When NiZn₇ [Fm3̄m] (-2.4% isotropic strain within the (111) plane) is calculated with DFT-r2SCAN, the unit-cell parameter a is 7.446 Å, the ρ is 8.317 g cm⁻³, the average nearest-neighbour interatomic distance is 2.593 Å, the min. Ni–1NN distance is 2.593 Å, the longest Ni bond length in the first coordination shell is 2.672 Å and the out-of-plane strain normal to (111) is 2.012 %.
When ordered In₀.₅Ga₀.₅As₀.₅Sb₀.₅ [P4/mmm] (under an applied pressure of 1.5 GPa) is calculated with DFT-r2SCAN, the unit-cell parameter a is 3.997 Å, the c-axis lattice parameter is 5.791 Å, the ρ is 6.842 g cm⁻³, the average nearest-neighbour interatomic distance is 2.826 Å, the min. In–1NN distance is 2.826 Å and the longest In bond length in the first coordination shell is 2.895 Å.
When RbMgAgTe2 [I-4m2] is calculated with DFT-PBEsol, the unit-cell parameter a is 4.479 Å, the c-axis lattice parameter is 15.31 Å, the ρ is 5.115 g cm⁻³ and the average nearest-neighbour interatomic distance is 3.027 Å.
When WMo₂Ge₂Si₄ [C2/m] is calculated with DFT-r2SCAN, the unit-cell parameter a is 12.56 Å, the unit-cell parameter b is 3.248 Å, the c-axis lattice parameter is 7.932 Å, the ρ is 8.377 g cm⁻³, the average nearest-neighbour interatomic distance is 2.596 Å and the β angle of the conventional unit cell is 129.1 deg.
When Ti4Fe2IrRh [P4/mmm] is calculated with DFT-PBEsol, the unit-cell parameter a is 4.258 Å, the c-axis lattice parameter is 6.004 Å, the ρ is 9.125 g cm⁻³ and the average nearest-neighbour interatomic distance is 2.604 Å.
When ordered Mg₀.₂₅Cd₀.₂₅Zn₀.₅O [Cmmm] is calculated with DFT-r2SCAN, the unit-cell parameter a is 6.229 Å, the unit-cell parameter b is 8.750 Å, the c-axis lattice parameter is 3.085 Å, the ρ is 6.548 g cm⁻³ and the average nearest-neighbour interatomic distance is 2.140 Å.
When BaSrScBiO₆ [R3] is calculated with DFT-HSE06, the unit-cell parameter a is 5.871 Å, the c-axis lattice parameter is 14.30 Å, the ρ is 6.707 g cm⁻³ and the average nearest-neighbour interatomic distance is 2.197 Å.
When CaPtGa6 [P4/mmm] is calculated with DFT-r2SCAN, the unit-cell parameter a is 4.295 Å, the c-axis lattice parameter is 8.162 Å, the ρ is 7.207 g cm⁻³, the average nearest-neighbour interatomic distance is 2.620 Å, the min. Ca–1NN distance is 3.270 Å and the longest Ca bond length in the first coordination shell is 3.428 Å.